Sr2Ir3AuGa4 (C222), substitutional Al impurity at the Ga site (site 1 of 3), substitution level 1/12 by BEEF-vdW -> DOS near EF (about ±0.4 eV) 0.485 states/eV per atom
TaTi4C5 (I4/m), neutral missing C atom (next to 2 Ta and 4 Ti), cell size N_atoms = 30 by HISS -> DOS near EF (about ±0.4 eV) 0.148 states/eV per atom
LaGeI (P-3m1) by rVV10 -> DOS near EF (about ±0.4 eV) 0.349 states/eV per atom
Laves phase RbBi2, substitutional K impurity at the Rb site, 25% K doping by r²SCAN (remark: doubtful: the k-mesh, or the interpolation on it, may be too coarse) -> DOS near EF (about ±0.4 eV) 0.512 states/eV per atom